First-principles data

With LC-ωPBE, we obtain for BaSrSi (F-43m) a theoretical VBM–CBM gap of 4.60 eV.